First-principles data

Formula	System	Theory	Remark	²³Na A-tensor eigenvalue with the smallest absolute value [MHz]	²³Na A-tensor eigenvalue with the second-largest absolute value [MHz]	Largest-magnitude principal value of the ²³Na hyperfine tensor [MHz]
GaN	Na<sub>Ga</sub> defect, charge +1, spin 3/2, about C3v symmetry, nucleus: Na with 4 N at 2.22 to 2.23 Å, part of the defect, 2.23 Å from the atom with the most spin	HSE06 hybrid DFT	the isotropic part lacks core polarization	-14.0	-14.0	-19.7